DFT results

At the HSE06 level, Cu₂CdSiTeSe₃ in Cm, monoclinic shows a calculated least direct gap of 1.40 eV, a calculated band gap with spin-orbit coupling of 1.29 eV, a density of 5.46 g/cm³ and an energy above competing phases of 13 meV/atom.